DFT results

derived from the study of a defect (r²SCAN, against HSE06's band edges), and from the study of self-trapping (r²SCAN, with the carrier's self-interaction removed) predicts that H at an interstitial site (H_i) in Bi7O18Ta3 (P1) has an energy cost of replacing a hole with a proton of -1.05 eV.
derived from the study of a defect (r²SCAN, against HSE06's band edges), and from the study of self-trapping (r²SCAN, with the carrier's self-interaction removed) gives O4Sc2Zn spinel an energy cost of replacing a hole with a proton of -1.52 eV.
derived from the study of a defect (r²SCAN, against HSE06's band edges), and from the study of self-trapping (r²SCAN, with the carrier's self-interaction removed) gives H at an interstitial site (H_i) in double perovskite Ba2O6SbY an energy cost of replacing a hole with a proton of -0.98 eV.